Computed values

## rhombohedral Pd4W (space group R-3m)
PET-OMat-S (machine-learned potential) results
wavenumber of the lowest-lying optical phonon at the Brillouin zone centre (negative if imaginary): 49.76 cm-1

## hexagonal ZnCd2S3 (space group P63mc)
Stillinger-Weber (force field) results
wavenumber of the lowest-lying optical phonon at the Brillouin zone centre (negative if imaginary): 41.14 cm-1

## rhombohedral Te2Se (space group R3m), at 0.5 GPa
PET-MAD-S 1.6+D3(BJ) (machine-learned potential) results
wavenumber of the lowest-lying optical phonon at the Brillouin zone centre (negative if imaginary): 80.49 cm-1
orientation-averaged phonon thermal conductivity at 300 K: 2.355 W/mK
in-plane (⊥ c) lattice thermal conductivity at 300 K: 2.984 W/mK
c-axis component of the lattice thermal conductivity tensor at 300 K: 1.097 W/mK
average lattice thermal conductivity of the isotopically pure crystal at 300 K: 2.370 W/mK

## rhombohedral Sc4S (space group R-3m), at 1 GPa
DFT-r2SCAN results
wavenumber of the lowest-lying optical phonon at the Brillouin zone centre (negative if imaginary): 83.59 cm-1

## SrRu2S4O2 (space group C2), -2% biaxial strain in the (001) plane
DFT-r2SCAN results
wavenumber of the lowest-lying optical phonon at the Brillouin zone centre (negative if imaginary): -45.81 cm-1

## tetragonal Ti4WC5 (space group I4/m)
DFT-PBEsol results
wavenumber of the lowest-lying optical phonon at the Brillouin zone centre (negative if imaginary): 194.7 cm-1
ab-plane electron-phonon resistivity at 300 K: 21.72 uOhm cm
c-axis electron-phonon resistivity at 300 K: 20.01 uOhm cm
λ: 0.452
electronic mean free path ℓ at 300 K: 6.691 nm

## WFe3 (space group Pm-3m)
DFT-HSE06 results
remark: doubtful: the cell isn't fully relaxed
wavenumber of the lowest-lying optical phonon at the Brillouin zone centre (negative if imaginary): 186.4 cm-1

## CdI2-type hafnium(IV) selenide, -0.5% uniaxial strain along [11-20]
r2SCAN+D3(BJ) results
wavenumber of the lowest-lying optical phonon at the Brillouin zone centre (negative if imaginary): 106.2 cm-1
orientation-averaged phonon thermal conductivity at 300 K: 8.583 W/mK
in-plane (⊥ c) lattice thermal conductivity at 300 K: 11.80 W/mK
c-axis component of the lattice thermal conductivity tensor at 300 K: 2.144 W/mK
average lattice thermal conductivity of the isotopically pure crystal at 300 K: 8.673 W/mK

## tetragonal Sr4Sb2O (space group I4mm), +2% uniaxial strain along [001]
DFT-r2SCAN results
wavenumber of the lowest-lying optical phonon at the Brillouin zone centre (negative if imaginary): 68.07 cm-1
⟨ε∞⟩: 7.140
n_avg (long-wavelength limit, mean over directions): 2.672

## monoclinic Sr2Li3NaS4 (space group Cm)
DFT-PBEsol results
wavenumber of the lowest-lying optical phonon at the Brillouin zone centre (negative if imaginary): 93.85 cm-1
⟨ε∞⟩: 4.300
n_avg (long-wavelength limit, mean over directions): 2.074

## YTaGe (space group P4/nmm)
DFT-PBEsol results
wavenumber of the lowest-lying optical phonon at the Brillouin zone centre (negative if imaginary): 112.5 cm-1

## trigonal Ga2NbZr3N2 (space group P3m1)
SevenNet-0 (machine-learned potential) results
wavenumber of the lowest-lying optical phonon at the Brillouin zone centre (negative if imaginary): 54.45 cm-1

## cubic SnCoLa3 (space group Pm-3m)
DFT-PBEsol results
wavenumber of the lowest-lying optical phonon at the Brillouin zone centre (negative if imaginary): 60.33 cm-1

## rhombohedral Al3CuCa2 (space group R-3m)
DFT-PBEsol results
wavenumber of the lowest-lying optical phonon at the Brillouin zone centre (negative if imaginary): 118.0 cm-1
ab-plane electron-phonon resistivity at 300 K: 15.40 uOhm cm
c-axis electron-phonon resistivity at 300 K: 17.11 uOhm cm
λ: 0.385
electronic mean free path ℓ at 300 K: 8.479 nm

## tetragonal CaRb2Cl2I2 (space group I4/mmm), at 3 GPa
DFT-r2SCAN results
wavenumber of the lowest-lying optical phonon at the Brillouin zone centre (negative if imaginary): 37.92 cm-1
⟨ε∞⟩: 3.020
n_avg (long-wavelength limit, mean over directions): 1.738
refractive index difference ne − no: 0.046

## MgCdZn3O5 (space group R3m)
DFT-PBEsol results
wavenumber of the lowest-lying optical phonon at the Brillouin zone centre (negative if imaginary): 36.60 cm-1

## tetragonal Ni2MgP2 (space group I4/mmm)
DFT-PBEsol results
wavenumber of the lowest-lying optical phonon at the Brillouin zone centre (negative if imaginary): 131.7 cm-1
ab-plane electron-phonon resistivity at 300 K: 19.66 uOhm cm
c-axis electron-phonon resistivity at 300 K: 10.75 uOhm cm
λ: 0.337
electronic mean free path ℓ at 300 K: 7.959 nm

## tetragonal Ru5NiFe2 (space group I4/mmm)
DFT-r2SCAN results
wavenumber of the lowest-lying optical phonon at the Brillouin zone centre (negative if imaginary): 97.91 cm-1

## tetragonal Cs2O8IBr (space group I-4m2), +1.5% biaxial strain in the (001) plane, other dimensions held
DFT-PBEsol results
wavenumber of the lowest-lying optical phonon at the Brillouin zone centre (negative if imaginary): -37.38 cm-1
⟨ε∞⟩: 2.547
n_avg (long-wavelength limit, mean over directions): 1.596
refractive index difference ne − no: -0.009

## tetragonal SnInCu2Pd2 (space group I4mm), +0.8% biaxial strain in the (110) plane
DFT-r2SCAN results
wavenumber of the lowest-lying optical phonon at the Brillouin zone centre (negative if imaginary): 69.53 cm-1

## Cs2LiAg3F6 (space group C2), on the lattice of Cs2Na3LiF6
DFT-r2SCAN results
wavenumber of the lowest-lying optical phonon at the Brillouin zone centre (negative if imaginary): -43.78 cm-1
⟨ε∞⟩: 2.929
n_avg (long-wavelength limit, mean over directions): 1.711

## rhombohedral Sn3SeS5 (space group R3), -1.5% uniaxial strain along [11-20]
rVV10 results
wavenumber of the lowest-lying optical phonon at the Brillouin zone centre (negative if imaginary): 63.94 cm-1

## tetragonal Li7O2Cl3 (space group I4/mmm), at 3 GPa
DFT-PBEsol results
wavenumber of the lowest-lying optical phonon at the Brillouin zone centre (negative if imaginary): 109.9 cm-1
⟨ε∞⟩: 3.214
n_avg (long-wavelength limit, mean over directions): 1.793
refractive index difference ne − no: -0.004

## tetragonal AlZr2 (space group I4/mcm)
DFT-r2SCAN results
wavenumber of the lowest-lying optical phonon at the Brillouin zone centre (negative if imaginary): 103.0 cm-1

## rhombohedral ScBiSb2S6 (space group R3m)
rVV10 results
wavenumber of the lowest-lying optical phonon at the Brillouin zone centre (negative if imaginary): 20.47 cm-1

## Sr3Ga3Ge2SbO14 (space group P321), +3% biaxial strain in the (0001) plane
DFT-PBEsol results
wavenumber of the lowest-lying optical phonon at the Brillouin zone centre (negative if imaginary): 29.64 cm-1
⟨ε∞⟩: 3.525
n_avg (long-wavelength limit, mean over directions): 1.878
refractive index difference ne − no: 0.001

## monoclinic In3AlNP3 (space group Cm), +2.4% shear strain between [100] and [010]
DFT-PBEsol results
wavenumber of the lowest-lying optical phonon at the Brillouin zone centre (negative if imaginary): 52.04 cm-1

## SrCdSSe (space group R3m)
DFT-r2SCAN results
wavenumber of the lowest-lying optical phonon at the Brillouin zone centre (negative if imaginary): 73.20 cm-1
⟨ε∞⟩: 5.987
n_avg (long-wavelength limit, mean over directions): 2.447
refractive index difference ne − no: -0.075

## orthorhombic PdBaAs2 (space group Cmcm)
DFT-r2SCAN results
wavenumber of the lowest-lying optical phonon at the Brillouin zone centre (negative if imaginary): 36.75 cm-1

## Ba2GeSe4 (space group Ama2)
DFT-r2SCAN results
wavenumber of the lowest-lying optical phonon at the Brillouin zone centre (negative if imaginary): 31.27 cm-1
⟨ε∞⟩: 5.256
n_avg (long-wavelength limit, mean over directions): 2.293

## monoclinic Nb3TaN4O4 (space group Cm)
MACE-MPA-0 (machine-learned potential) results
wavenumber of the lowest-lying optical phonon at the Brillouin zone centre (negative if imaginary): 48.93 cm-1

## orthorhombic ZnCaSrAs2 (space group Cmc21), -0.8% biaxial strain in the (100) plane
DFT-r2SCAN results
wavenumber of the lowest-lying optical phonon at the Brillouin zone centre (negative if imaginary): 78.41 cm-1